Simulation summary

We ran rev-vdW-DF2 on the tetragonal MoSi2(110) surface (Mo/Si-terminated) containing one Mg-on-Si point defect at a depth of 2.3 Å and found that its Mg height above the topmost atoms of the clean surface is -2.24 Å, its Mg displacement from the ideal lattice site is 0.05 Å, its shortest Mg–Si distance is 2.58 Å, its shortest Mg–Mo distance is 2.68 Å, its atoms-in-molecules (AIM) charge of magnesium is 1.48 e and its maximum host-atom displacement Δr_max is 0.19 Å.